Computed values

crystal, system, theory, remark, "Hf 4f7/2 BE (vs. E_vac of the adsorbate-free surface, one-point calibration to experiment) [eV]"
"hydroxylated monoclinic HfO2(-111), with 2.3 terminal OH, 2.3 bridging OH and 2.3 H2O per nm²", "surface Hf atom (bonded to 7 O; 2.0 Å below the adsorbate-free surface's top heavy atom) beside reacted HF (split into F (on Hf) and H (on O)), coverage 0.76 per nm²", r2SCAN ΔSCF on r2SCAN+rVV10 geometries, "its lab check passed, but had no case like this; its calibration, in a metal, may not carry over; other products may be lower; less sure for a transition metal in a compound", 21.13